Compound	Space group	System	measured	Functional	Formation energy per atom [eV atom⁻¹]
monoclinic silicon nitride	C2/m	-	Si3N4 (phase not stated): formation enthalpy = -787.8 kJ/mol (298.15 K)	r²SCAN	-1.15
RbGdIn7Ga3Te12	C2	-	-	r2SCAN+rVV10	-0.53
orthorhombic RuCoTc2	Cmcm	-	-	r²SCAN	-0.01
tetragonal BiMgRb	P4/nmm	-	-	r2SCAN+rVV10	-0.62
triclinic Mo4W2LiNa3Se8	P-1	-	-	r²SCAN	-0.81
hexagonal Al3Pd2Y	P6/mmm	-	-	r²SCAN	-0.90
CoPt	P4/nmm	-	CoPt (P4/mmm): formation enthalpy = -26.8 kJ/mol, or -0.139 eV/atom (ordered)	r²SCAN	-0.07
orthorhombic LuCaSi2	Pmma	-	-	r²SCAN	-0.70
tetragonal Al3Hf6Ge4Si3Te2	I-4m2	-	-	r2SCAN+rVV10	-0.58
Bi2Te2S	P63mc	-	-	rev-vdW-DF2	-0.30
tetragonal Nb29TaO31	P4	-	-	r²SCAN	-2.21
cubic scandia	Ia-3	non-spin-polarized	Sc2O3 (Ia-3): formation enthalpy = -1908.7 kJ/mol, or -3.9565 eV/atom (298 K)	r²SCAN	-3.86
orthorhombic Pt2MgSr2	Immm	-	-	r²SCAN	-0.83
tetragonal Hf6BiCeSi8O32	I-42m	-	-	r²SCAN	-3.23
tetragonal CuNiH	P4/mmm	-	-	r²SCAN	0.00
orthorhombic Zn2Pd	Fddd	-	-	r²SCAN	-0.44
TiGa2Al2	Cmcm	-	-	r²SCAN	-0.25
tetragonal cesium orthotitanate	P42/nmc	-	-	r²SCAN	-2.18
cubic BiNa3Se4	I-43m	-	-	r2SCAN+rVV10	-0.77
monoclinic V10BaO17	C2/c	-	-	r2SCAN+U	-2.61
cubic W2Zn3Ca3O12	Ia-3d	-	-	r²SCAN	-2.54
orthorhombic CuSi2P3	Imm2	-	-	r²SCAN	-0.27
trigonal Ta4Ti13O4N15	P-3m1	-	-	r²SCAN	-1.98
TeSeO4	Pmc21	-	-	r²SCAN	-0.87